formula, symmetry, theory, atomic volume [Å³/atom]
PtHf7V8W4O48, "P1, #1", r2SCAN, 17.1
Al15CrN16, "P3m1, #156", r2SCAN, 10.5
Bi24Cu7MnO48, "C2, #5", r2SCAN+U, 15.3
CuTiRuO6, "Cmmm, #65", r2SCANh, 10.1
Ta2AlB6, "P6/mmm, #191", r2SCAN, 8.9
Li4ScHf2N5, P21/m, r2SCAN, 10.1
Ba4Te3, "R-3m, #166", r2SCAN, 49.5
LiVO2, "Cm, #8", r2SCAN+rVV10, 8.4